DFT-PBEsol predicts that HfSi3CGe3 (space group Pmm2) has a volume of 19 Å³ per atom.